First-principles data

DFT (r2SCAN) predicts that an O atom (neighbours In at 2.05 Å (which has 5 O), In at 2.08 Å (5 O), Zn at 2.14 Å (5 O)) in a-InGaZnO4 cooled at a rate of 270 × 10¹² K/s (pristine, quenched model 4) (remark: not checked against measurements; a learned potential made the glass) has an initial-state O 1s core-level binding energy shift relative to the O average in the defect-free film of -0.54 eV.